Simulation summary

formula, symmetry, case, method, remark, substitutional energy [eV]
Pt₃Se₄Te₂, R3, "As at the Te position (As_Te) (site 2 of 2), 1 in every 8 substituted", r2SCAN meta-GGA, doubtful: it includes the strain energy of another functional's geometry, 0.12